Computed values

[transition-state theory on rev-vdW-DF2//r²SCAN+rVV10] amorphous HfO2 with 6.7 OH/nm², reaction O-H* + Hf(NMe2)4 → O-Hf(NMe2)3* + HNMe2 (Hf(NMe2)4 = tetrakis(dimethylamido)hafnium) at a full inhibitor layer of 1,2,4-triazole (bound by triazole + OH* → C2H2N3* + H2O; 4.2 per nm²), less one molecule per cell,, supercell area 1.19 nm², p_gas = 10 Pa (remark: not checked against measurements; one patch of a glass that a learned potential made; the top may be a constrained point on the way into the layer; with estimated vibrations): Arrhenius parameter E_a for the rate constant from the adsorbed state at 250 °C = 0.72 eV, log10(k/s⁻¹) from the adsorbed state at 250 °C = 6.1
[transition-state theory on r²SCAN+rVV10] TiN(100) (clean surface), reaction [C2H5S]* + Ru(EtCp)2 → EtCp* + [C2H5S]Ru(EtCp) (Ru(EtCp)2 = bis(ethylcyclopentadienyl)ruthenium) at a full inhibitor layer of diethyl disulfide (bound by Et2S2 → 2 C2H5S*; 2.8 per nm²), less one molecule per cell,, supercell area 1.78 nm², p_gas = 10 Pa (remark: not checked against measurements; from a constrained structure, not a true saddle; the constraint may raise the top; with estimated vibrations): log10 of the attempt frequency for reaction from the adsorbed state in s⁻¹ at 250 °C = 13.5, log10(k/s⁻¹) from the adsorbed state at 250 °C = -11.0